rhombohedral bismuth iron oxide was studied in r2SCAN+U, where its maximum phonon frequency equals 654 1/cm, its centroid of the phonon DOS equals 297 1/cm, its first-moment Debye temperature equals 569 K, its largest gap in the vibrational density of states (VDOS) equals 33 1/cm, its zero-point energy correction equals 55.2 meV atom⁻¹ and its specific isochoric heat capacity c_v at T = 298 K equals 0.328 J/(g K).